| Formula | Space group | Theory | Formation energy [eV per atom] | experimental value |
|---|---|---|---|---|
| tetragonal ScAl2 | I41/amd, No. 141 | r2SCAN | -0.4 | ScAl2 (Fd-3m): formation enthalpy = -141.6 kJ/mol (reaction calorimetry) |
| orthorhombic Ca3Ti2O7 | Cmc21, No. 36 | r2SCAN | -3.4 | formation enthalpy = -4004 kJ/mol (298 K) |
| CsGaPH | P3m1 | HSE06 | -0.4 | - |
| orthorhombic Y3Te2 | Pnma, No. 62 | r2SCAN | -1.3 | - |
| hexagonal La3BeCrS7 | P63, No. 173 | r2SCAN | -2.0 | - |
| orthorhombic TiNb2C | Cmmm, No. 65 | r2SCAN | -0.4 | - |
| Fe3Pd13 | Amm2 | r2SCAN | -0.1 | - |
| tetragonal Ti4ZnGa5 | P4/m, No. 83 | r2SCAN | -0.5 | - |
| hexagonal CaCuAs | P63/mmc, No. 194 | r2SCAN | -1.0 | - |
| orthorhombic Hf2Ge3Si | Pmma, No. 51 | r2SCAN | -0.5 | - |
| monoclinic BeAl2SiN4 | Pc, No. 7 | HSE06 | -1.4 | - |
| tetragonal CaGa2Te4 | I422, No. 97 | r2SCAN+rVV10 | -0.8 | - |
| Cr4AlB6 MAB phase | - | r2SCAN | -0.4 | - |
| orthorhombic InSb3S6 | Cmc21, No. 36 | HSE06+D3 | -0.3 | - |
| monoclinic BaTe3O7 | P21/c, No. 14 | HSE06 | -1.4 | - |
| La5InTe4 | I4/m | r2SCAN+rVV10 | -1.6 | - |
| rhombohedral Mo3N2 | R-3m, No. 166 | rev-vdW-DF2 | -0.5 | - |
| Ba2La3Ti3NbO15 | P3c1 | r2SCAN | -3.5 | - |
| β-Zn2P2O7 | C2/m | HSE06 | -2.1 | Zn2P2O7 (C2/c): formation enthalpy = -600 kcal/mol (single crystal, 298.15 K) |
| cubic Sc2CoZn | Fm-3m, No. 225 | r2SCAN | -0.3 | - |
| orthorhombic Cu2MgIn2S5 | C2221, No. 20 | vdW-DF-cx | -0.7 | - |
| orthorhombic NaLaZr2O6 | Imm2, No. 44 | r2SCAN+rVV10 | -3.5 | - |
| tetragonal Cu2GaAlSe4 | I-4, No. 82 | r2SCAN+rVV10 | -0.6 | - |
| orthorhombic Ni3As2 | Ibam, No. 72 | r2SCAN | -0.3 | - |
| orthorhombic Na6HgBi5 | Cmmm, No. 65 | r2SCAN | -0.4 | - |
| orthorhombic ZnAlSbTe | Pmc21, No. 26 | r2SCAN | -0.4 | - |
| tetragonal Li8Ag | I4/mmm, No. 139 | r2SCAN | 0.0 | - |
| hexagonal Sc10Ge3Sb3 | P-62m, No. 189 | r2SCAN | -0.9 | - |
| monoclinic Cu2HgIn2S5 | Cm, No. 8 | r2SCAN | -0.5 | - |
| half-Heusler YPtSb | - | r2SCANh | -1.4 | - |
| tetragonal HfGeO4 | I41/amd, No. 141 | HSE06 | -2.7 | - |
| rhombohedral MnGe2Te4 | R-3m, No. 166 | r2SCAN | -0.2 | - |